AlCo (space group P4/mmm) was studied in r2SCAN, where its bulk modulus equals 200 GPa. In experiments on AlCo (CsCl type, Pm-3m), the bulk modulus is 162 GPa. Cs₃K₉Zn₂Se₈ (space group No. 8) was studied in PET-OMat-S (machine-learned potential), where its bulk modulus equals 17 GPa.